With r2SCAN, we obtain for the (100) surface of TaNbO4 (I41/a) an E$_{surf}$ of 1.1 J/m².
Calculations on the (211) surface of MgIn2S4 (Fd-3m) with r2SCAN+rVV10 yield an E$_{surf}$ of 0.8 J/m².
Calculations on the (0001) surface of corundum-type In2O3 (R-3c) with r2SCAN+rVV10 yield an E$_{surf}$ of 1.6 J/m².
Calculations on the (121) surface of Ca2Rh3Al5 (Ibam) with r2SCAN yield an E$_{surf}$ of 1.3 J/m².
With r2SCAN, we obtain for a (101)-oriented surface of lithium aluminum selenide (I$\bar{4}$2d, #122) an E$_{surf}$ of 0.6 J/m².
With r2SCAN+rVV10, we obtain for a (001)-oriented surface of thallium magnesium chloride (Pnma, #62) an E$_{surf}$ of 0.4 J/m².
Calculations on intermetallic PrPd2Cu3(011) surface (No. 44) with r2SCAN yield an E$_{surf}$ of 1.3 J/m².
Calculations on a (20$\bar{1}$)-oriented surface of Zr$_{2}$NiCu (P2$_{1}$/m, #11) (non-spin-polarized) with r2SCAN yield an E$_{surf}$ of 1.9 J/m².
With r2SCAN+U, we obtain for a (100)-oriented surface of CrGeSbO$_{6}$ (P4$_{2}$nm, #102) an E$_{surf}$ of 1.5 J/m².
Calculations on a (104)-oriented surface of Ti$_{2}$GaSi$_{3}$ (Amm2, #38) with r2SCAN yield an E$_{surf}$ of 1.8 J/m².
Calculations on a (11$\bar{1}$)-oriented surface of AgCu$_{16}$Hg$_{8}$Si$_{7}$Te$_{24}$S$_{8}$ (Cm, #8) with r2SCAN+rVV10 yield an E$_{surf}$ of 0.5 J/m².
Calculations on a (105)-oriented surface of La$_{5}$Sb$_{4}$I (Immm, #71) with r2SCAN+rVV10 yield an E$_{surf}$ of 0.7 J/m².
Calculations on a (110)-oriented surface of FeRh$_{6}$B$_{3}$ (Cm, #8) with r2SCAN yield an E$_{surf}$ of 2.1 J/m².
With r2SCAN, we obtain for the (30-31) surface of V3AsTe3 (P63/m) an E$_{surf}$ of 0.6 J/m².
With r2SCAN, we obtain for a (121)-oriented surface of CdZnSn$_{2}$As$_{4}$ (I$\bar{4}$, #82) an E$_{surf}$ of 0.6 J/m².
With r2SCAN+D4, we obtain for a (10$\bar{1}$)-oriented surface of Bi$_{3}$SbSe$_{6}$ (P2$_{1}$/m, #11) an E$_{surf}$ of 0.3 J/m².